We ran TASK on a dangling bond on a Ga atom bonded to three N, with Cl added, near the interface of SiO2 on GaN(1-100) (0.6 Å from interface 1 on the GaN side) (remark: one site in one model; one charge is only metastable; a lower structure may be missing; the same calculation in HSE06 missed its lab check) and found that its +1/0 trap level above the GaN valence band edge is -0.42 eV.
When Se on the N site of a two-Si-coordinated N dangling bond near the interface of Si3N4 on the polar surfaces of GaN (N-face (000-1) GaN/a-Si3N4 interface 2, 2.5 Å into the Si3N4) is calculated with DFT-r2SCAN (remark: one site in one model; the glass itself may hold the carrier; the same calculation in HSE06 missed its lab check), the +2/+1 trap level above the GaN valence band edge is 0.76 eV.